AlMo2 [I4/mmm]
functional: rVV10
density of states within about 0.2 eV of the Fermi energy: 0.878 states/eV per atom
Fermi-surface average of v_F: 3.142 10⁵ m/s